- GaCo3Mg2, thin (10-10)-oriented layer, film thickness ~8 Å, plane indexed on the ordered lattice, Cu replacing the outermost Co atoms: DFT (PBEsol) density of states within about 0.2 eV of the Fermi level 0.846 states/eV per atom, spin polarisation near the Fermi level -37.63 %, largest spin moment on one atom 1.348 μB
- Ga2Zn6Mg(010) surface [Immm], t_film = 3.7 Å: DFT (PBEsol) surface energy 1.07 J/m2
- NiTi2 [Fd-3m], Ag-for-Ni substitution (Ag(Ni)), 1 in every 8 substituted: HSE06 hybrid DFT substitution energy 1.71 eV
- PdPt2 [I4/mmm], neutral Pt vacancy (V(Pt)), 27 atoms per supercell: r2SCAN meta-GGA density of states within about 0.4 eV of the Fermi level 1.434 states/eV per atom
- Sn4Ag3AuBa2 [P-4m2], Pd-for-Au substitution (Pd(Au)), 1 in every 4 substituted: DFT (PBEsol) (remark: doubtful) substitution energy -0.25 eV
- Pb4Mg4S7Se [C2/m]: WC computed widest gap near the Fermi level 0.622 eV, computed gap between filled and empty levels 0.622 eV
- Y4TaN5 [I4]: r2SCAN meta-GGA density of states within about 0.2 eV of the Fermi level 0.235 states/eV per atom
- MoSTe [Pnma], Sb-for-S substitution (Sb(S)), 1 in every 8 substituted: HSE06+D3(BJ) (remark: doubtful: it includes the strain energy of another functional's geometry) substitution energy 2.58 eV
- ZnRh2Y3Mg3 [P31m], neutral Mg vacancy (V(Mg)), 27-atom simulation cell, with respect to the elemental phases: GAM (remark: doubtful: it includes the strain energy of another functional's geometry) defect formation energy 0.25 eV
- PtSrH4 [Immm], neutral Pt vacancy (V(Pt)), 36-atom simulation cell, with respect to the elemental phases: AM05 (remark: doubtful: it includes the strain energy of another functional's geometry) defect formation energy 3.13 eV
- Al2SiO5 [Pnnm], Cd substituting for Al (5-fold site), 1 in 8: r2SCAN meta-GGA net spin moment of the cell 1 μB, largest spin moment on one atom 0.189 μB
- Ga3Al2PAs4 [P1], neutral Al vacancy (next to 4 As), 30-atom cell: DFT-LDA net spin moment of the cell 0.979 μB, largest spin moment on one atom 0.189 μB
- ZnCdMgTe3 [Imm2]: DFT (PBEsol) volume 31.7 Å³/atom
- Ga3Pd2Ca3Ge(10-10) surface [P-62m], t_film = 6.3 Å: HSE12 work function 2.66 eV
- Hg2CdSe2Te(100) surface [Cmc21], t_film = 19.8 Å: HSE06 hybrid DFT (remark: doubtful: it includes the strain energy of another functional's geometry) surface energy 0.12 J/m2
- AgLaAsF, thin (100)-oriented layer, ≈8-Å-thick layer, indices in the ordered crystal's lattice basis: HSE06 hybrid DFT ionization energy 3.85 eV